compound & system & functional & remark & energy barrier for hopping into an adjacent Hf vacancy [eV] & ΔQ relative to Hf self-diffusion (ΔE$_{m}$ − E$_{b}$, vacancy mechanism, E$_{b}$ > 0 for attraction) [eV] \\
\hline
substitutional W on the Hf site in amorphous Hf$_{41}$Si$_{11}$N$_{48}$ & average over sites & PBEsol on r²SCAN geometries & not checked against measurements; a learned potential made the glass; the electronic state varies in some hops; sites were chosen for an easy hop of the host's atom & 1.71 & 0.19 \\